Formula	Symmetry	Case	Functional	Remark	Energy of formation [eV per atom]
In$_{3}$SbS$_{4}$	#217	-	DFT (PBE)	-	-0.1
SnGeSSe	#160	-	r2SCAN meta-GGA	-	-0.3
TiGaSb	Fdd2	-	DFT (PBEsol)	-	-0.4
HfSTe	#156	2D sheet, 1 ML	PET-OMat-S (machine-learned potential)	doubtful: it includes the strain energy of another functional's geometry	-1.2